Calculations on neutral V_Al (site 4 of 4) in NbMoAg2Al4 in #25 (32-atom cell, from the pure elements) with PBEsol yield a defect formation enthalpy ΔHf of 2.97 eV.